Task: estimate the r2SCAN meta-GGA result for ferroelectric orthorhombic (Pca2_1) Hf0.5Zr0.5O2 with 1.56% uncompensated oxygen vacancies (per O site) (in-plane cell vectors of the polar phase's (111) plane scaled by 0% biaxial strain, own orientation of lowest energy, one special quasi-random Hf16Zr16O63 cell) (remark: not checked against measurements).
Answer: minimum pseudocubic lattice parameter 5.054 Å, intermediate pseudocubic lattice parameter 5.071 Å and long-axis lattice parameter of the pseudocubic cell 5.264 Å

Task: estimate the HSE06 hybrid DFT result for a Ca atom occupying a Nb lattice site in B-niobium pentoxide (C2/c) (remark: the host's gap is unsure).
Answer: (1-/3-) transition level above the valence band 1.44 eV and (1-/3-) transition level below the conduction band 2.64 eV

Task: estimate the optB86b-vdW on r²SCAN geometries result for Na migration by the vacancy mechanism in Ni2Si (Pnma) (on Ni's site, paired with a vacancy of Ni, axes b < a < c) (remark: not checked against measurements; activation energies built on it missed their lab check).
Answer: diffusion barrier along [100] 1.43 eV, upper estimate of the hopping barrier for two-dimensional migration within the (001) plane 1.64 eV, upper bound on the migration barrier for three-dimensional diffusion 1.81 eV and energy of the highest solute–vacancy exchange transition state above the lowest-energy solute–vacancy pair 1.16 eV

Q: What does HSE06 hybrid DFT give for a Si vacancy near the interface of nitrided SiO2 on Si0.75Ge0.25(110) strained to Si (2.7 angstroms inside the Si0.75Ge0.25 from interface 1, at a site with 2 Ge and 2 Si bonds) (remark: one site in one model; its rebonding leaves an atom further out short of a bond; this method missed its lab check)?
A: The a_iso (29Si, atom with the most spin, q = +1) is -268.6 MHz.

Task: estimate the ωB97M-V//ωB97X-D3(BJ) result for the gas-phase dissociation ZrCl2(NMe2)2⁺ → ZrCl2(NMe2) + NMe2⁺ (rearranged) (remark: not checked against measurements).
Answer: 0 K dissociation energy 1.68 eV

Task: estimate the GGA-PBEsol result for an adsorbed Ni monomer on Rh(111) stretched biaxially by 1.5% (remark: the same calculation in r2SCAN+rVV10 missed its lab check on metal adatoms).
Answer: adsorption energy referenced to the isolated gas-phase atom (negative if bound) -4.323 eV

Q: What does transition-state theory on HSE06-D3(BJ)//r²SCAN+rVV10 with a ωB97M-V cluster correction give for the etch step (*O)3Si(OH) + HF(g) + H2O(g) → (*O)3SiF + H2O(g) + H2O(g) (HF replacing OH, with H2O as the proton's relay) on silylated a-SiO2 (OSiMe3: 2.1 nm⁻², OH: 2.1 nm⁻²) (reaction site: Si, initial bonds to O: 1.60, 1.61, 1.62 and 1.65 Å, bond broken: 1.62 Å, cell area: 1.45 nm²) (remark: r2SCAN+rVV10 missed its lab check on barriers; one patch of a glass that a learned potential made; one site of one small amorphous model; the products lie above the transition state)?
A: The log10(k/s⁻¹) for barrier crossing from the adsorbed state at 25 °C is -3.7, the log10(k/s⁻¹) for barrier crossing from the adsorbed state at 250 °C is 2.7 and the log10(k/s⁻¹) for barrier crossing from the adsorbed state at 600 °C is 6.0.

Q: What does RPBE//rev-vdW-DF2 give for IrCl(CO)3* → IrCl(CO)2* + CO* on C2H5-precovered Ir(111) (3.9 C2H5/nm²) (A = 1.03 nm²) (remark: the layer rearranges into a higher form than its reference, and a lower one may exist; an adsorbed state may be short-lived; it may split as it lands; the reactant is unbound in this method, so this means little)?
A: The reaction barrier measured from the adsorbed reactant is 0.45 eV.